DFT results

1. Al [Fm-3m], cleavage through a sheet of Ga on Al sites in the (111) plane, 3.63 Ga per nm² or 1 per 4 primitive cells of the plane, neutral cell, cut between atomic planes 2.30 Å apart: RPBE on rescaled r²SCAN geometries (remark: the same calculation in r2SCAN missed its lab check) segregation energy per Ga atom from the bulk to the relaxed fracture surface (negative for an embrittler) -0.26 eV, relaxed (W_sep − W_sep,pure)/W_sep,pure -9.7 %